DFT results

compound; symmetry; case; method; remark; result
a bilayer of GaSe-type In2SeTe (Se-In-In-Te from the bottom) midway between AbbA BccB and AbbA CaaC stacking; -; sites lettered from the bottom, anions in capitals; HSE06-D3(BJ) on r2SCAN+rVV10 geometries; "not checked against measurements; sensitive to the layer spacing, which this method didn't relax"; ΔE vs. AbbA BccB stacking 36.72 meV per unit cell
3C-SiC; F-43m; Pt_Si defect, 3C polytype, charge -1, spin 3/2, about Td symmetry, nucleus: Si with 4 C at 1.85 to 1.90 Å, 3.1 Å from the atom with the most spin, mean of 12 alike; PBEsol on HSE06 geometries; -; net spin within the atom's Voronoi cell 0.032 electrons
amorphous phase of In-Ga-Zn-O with 2:1:1 cation stoichiometry; -; "Ga atom (neighbours O at 1.79, 1.86, 1.87 and 1.92 Å; nearest metal In at 3.02 Å; 3.35 Å from the defect) at interstitial H (charge +1; as a hydroxyl; nearest metals Ga at 2.4 Å, Ga at 2.6 Å, Ga at 2.8 Å, In at 3.1 Å and Zn at 3.1 Å)"; HSE06 ΔSCF on r2SCAN geometries; "not checked against measurements; a learned potential made the glass; without the cell's charged background, about 0.2 eV higher per unit of positive charge"; Ga 2p chemical shift in binding energy, referenced to the average of all Ga sites in the defect-free film 0.10 eV
otherwise clean (110)-oriented GaAs surface; -; "reaction AsH3(g) + Cl* → AsH2* + HCl(g) (exchange with a surface group; the molecule's H atom bonds to the surface group's Cl atom, and the rest of the molecule stays on the surface) at a surface Ga atom, neighbouring As site occupied by H, cell area 1.35 nm²"; transition-state theory on HSE06-D3(BJ)//r2SCAN+rVV10; "not checked against measurements; the barrier may be largely the molecule's release from another site; the products lie above the transition state"; "base-10 logarithm of the per-site rate (s⁻¹, per free site) of barrier crossing from the gas at 1 Torr and 400 °C -0.9; base-10 logarithm of the per-site rate (s⁻¹, per free site) of barrier crossing from the gas at 1 Torr and 550 °C -0.3; base-10 logarithm of the per-site rate (s⁻¹, per free site) of barrier crossing from the gas at 1 Torr and 700 °C 0.2; log10(k/s⁻¹) from the adsorbed state at 400 °C 2.0; log10(k/s⁻¹) from the adsorbed state at 550 °C 3.9; log10(k/s⁻¹) from the adsorbed state at 700 °C 5.2"
reaction SiHCl3* → SiHCl2* + Cl* on Si-terminated CoSi2(111) precovered with 1.8 PF3 per nm²; -; slab area 1.12 × 10⁻¹⁴ cm² per cell; rev-vdW-DF2; this method missed its lab check on clean surfaces' barriers; "intrinsic activation energy of the surface step, from the adsorbed reactant 1.18 eV; reverse reaction barrier with respect to separately adsorbed products 1.77 eV; transition-state level on the energy profile, with the gas-phase reactant as zero 0.69 eV; ΔETS relative to the clean surface (gas-phase reference for both) 0.06 eV"
monoclinic Ga2O3; -; Zn_Ga-Zn_Ga associate, charge -1, spin 1/2, on the Ga site with 4 O at a mean 1.84 Å and the Ga site with 4 O at a mean 1.84 Å, about Cs symmetry, nucleus: Zn with 4 O at 1.89 to 1.99 Å, part of the defect, 1.99 Å from the atom with the most spin, mean of 2 alike; HSE06; the isotropic part lacks core polarization; "zinc-67 hyperfine interaction along the principal axis of weakest coupling -11.7 MHz; intermediate-magnitude principal value of the ⁶⁷Zn hyperfine tensor -12.0 MHz; principal component of A(⁶⁷Zn) with the largest absolute value -16.7 MHz"
an O vacancy with added S near the interface of Al2O3 on GaN(0001); -; 0.8 Å into the amorphous Al2O3 from interface 1, the Ga face, (0001), of GaN against Al2O3; r2SCAN; "one site in one model; a lower structure may be missing; includes a wider rearrangement of the stack; not checked against measurements"; "binding energy with respect to atomic S (positive = exothermic binding), q = +2 → +2 1.92 eV; E_bind(S) (relative to the isolated atom, εF at the VBM of GaN, positive if exothermic) 1.92 eV"
amorphous SiO2 with 1.4 free OH groups per square nanometre; -; ligand transfer O* + Hacac → O-H* + acac*, which hands acac to a top Si atom (originally bonded to 4 O), periodic surface cell, 1.45 nm² in area; RPBE//r2SCAN+rVV10; "not checked against measurements; another Si also takes a fifth neighbour, which the equation doesn't show; one patch of a glass that a learned potential made; the site is in a strained three-membered ring; the surface is metastable, as it has a lower form"; reaction energy relative to the separated reactants, surface in its most stable configuration found -0.57 eV
F-terminated bixbyite In2O3(111) (3.4 F nm⁻²); -; ligand transfer F* + HBr → Br* + HF, which hands Br to a top In atom (originally bonded to 3 O and 3 F), periodic surface cell, 1.78 nm² in area; HSE06-D3(BJ)//r2SCAN+rVV10; "r2SCAN+rVV10 missed its lab check on barriers; a barrierless path may exist; a more strongly bound state lies off this path; the reagent may bind far more strongly at the surface's O"; effective activation energy Ea,eff (largest uphill climb from any state to a later one, desorption included) 0.53 eV
2H-WSe2; P63/mmc; O_Se-Cl_Se associate, 2H polytype, at the measured lattice, charge 0, Cs symmetry, local vibrational mode: the 3rd highest of 4; RPBE; -; harmonic vibrational frequency (72-site supercell, single k-point) 474 1/cm
indium zinc oxide (amorphous, 2 In per 1 Zn); -; "O atom (neighbours In at 2.07 Å (which has 5 O), In at 2.10 Å (5 O), In at 2.13 Å (5 O); 2.63 Å from the defect) at an O vacancy (charge 0; the missing O was bonded to 3 In and 1 Zn; nearest metals In at 1.6 Å, In at 2.1 Å, In at 2.4 Å, Zn at 2.7 Å and In at 3.7 Å)"; LAK on r2SCAN geometries; "such values missed their lab check; a learned potential made the glass; it may ionize in a larger cell"; "C_Q(¹⁷O) 4.15 MHz; asymmetry parameter of the nuclear quadrupole interaction 0.42"
the gas-phase dissociative electron attachment e⁻ + TeMe(NHtBu) → Te(NHtBu)⁻ + CH3; -; -; ωB97M-V//ωB97X-D3(BJ); not checked against measurements; thermodynamic threshold energy at 0 K 0.57 eV
BP; F-43m; Tl on B's site at the coherent twin boundary on (111), a rotation twin, charge 0, relative to its site in the bulk; PBEsol on rescaled r2SCAN geometries (VASP); not checked against measurements; "site energy at 1.0 Å from the fault center toward the anion face (hexagonal stacking) -0.226 eV; site energy at 1.6 Å from the fault center toward the cation face (cubic stacking) -0.138 eV"
initially bare cubic TaN(100), then modified (added O: 2.6 per nm²); -; recoil ejection of O from the surface, 0.77 nm² slab at 0 K, outermost O with 1 bond to substrate Ta, launched at 9.244 eV along the outward normal, single run; r2SCAN molecular dynamics; -; "potential energy change ΔV at 5.46 fs along the trajectory 3.21 eV; potential energy change ΔV at 12.84 fs along the trajectory 6.19 eV; potential energy change ΔV at 23.18 fs along the trajectory 7.52 eV; potential energy change ΔV at 34.46 fs along the trajectory 8.11 eV; potential energy change ΔV at 50.81 fs along the trajectory 8.49 eV"
monoclinic HfO2; -; S_O-F_O associate, lowest-energy configuration for each charge state; r2SCAN; "the pair may not be bound; not checked against measurements"; "lowest principal value of the elastic dipole tensor for q = +3, EF = E_VBM (positive = expansive) 5.0 eV; middle eigenvalue of the elastic dipole tensor, charge state +3, EF at the valence band maximum (positive for lattice expansion) 13.7 eV; largest principal elastic dipole component, q = +3, Fermi level referenced to and set at the VBM (positive sign for lattice dilation) 21.3 eV"
MgO (magnesium oxide); -; Nb_Mg defect, spin-polarized, total moment 1 μB at charge state +2 and 2 μB at charge state +1; DD-r2SCAN; such values missed their lab check; "Eem for electron capture at q = +2 (vertical, if radiative) 2.69 eV; E_abs for electron photoemission to the conduction band from q = +1 (vertical) 5.40 eV; photon energy of vertical emission on hole capture at charge +1, if radiative 3.22 eV; vertical photoionization energy for hole emission from charge state +2 5.94 eV"